First-principles data

| Crystal | Space group | System | Functional | Atomic volume [Å^3/atom] |
|---|---|---|---|---|
| Os2Ga5Si | P1 | no spin | DFT-r2SCAN | 17 |
| MgCN2 | R-3m | - | r2SCAN+rVV10 | 11 |
| V5W3Re10Al2 | I4/mmm | - | DFT-r2SCAN | 14 |
| Cs1 Nb4 S4 Ta26 | Fmmm, orthorhombic | - | DFT-r2SCAN | 19 |